Simulation summary

Calculations on the initial uptake of tricarbonyl(2,3-dimethylbutadiene)ruthenium with no inhibitor on TiN(111), with a full layer of NH in the places of the next N versus methylated amorphous SiO2 (a model of SiOCH), with 2.8 Si-CH3 and 1.4 OH per nm² (precursor at 10 Pa) with transition-state theory on rev-vdW-DF2//r2SCAN+rVV10 (no better than guessing on published processes) (remark: this method missed its lab check on sticking probabilities; first steps on ideal surfaces, not a film's selectivity; one patch of a glass that a learned potential made; the limits are for a further step that takes 1 s or no time; the slab may have a lower form; this approach missed its lab check on selectivity; uptake on NH-covered TiN may be too low; uptake on SiOCH may be too low) yield a lower limit of log10 of the uptake rate on NH-covered TiN over that on SiOCH (150 °C) of -12.4, a lower limit of log10 of the uptake rate on NH-covered TiN over that on SiOCH (250 °C) of -12.2, a lower limit of log10 of the uptake rate on NH-covered TiN over that on SiOCH (350 °C) of -11.9, a upper limit of log10 of the uptake rate on NH-covered TiN over that on SiOCH (150 °C) of -2.7, a upper limit of log10 of the uptake rate on NH-covered TiN over that on SiOCH (250 °C) of 0.5 and a upper limit of log10 of the uptake rate on NH-covered TiN over that on SiOCH (350 °C) of 1.3.